Calculated properties

formula, case, method, cation energy change on optimisation from the neutral molecule's geometry [eV]
gaseous BMe2(OPh), name: dimethyl(phenoxy)borane, ωB97M-V//ωB97X-D3(BJ), -0.47